Simulation summary

Task: estimate the r2SCAN result for YTe (#194).
Answer: electronic density of states near the Fermi level (within about 0.2 eV) 0.599 states/eV per atom, mean magnitude of the group velocity on the Fermi surface 4.589 10⁵ m/s and energy difference ΔE with respect to the P6̄m2 phase -51.31 meV atom⁻¹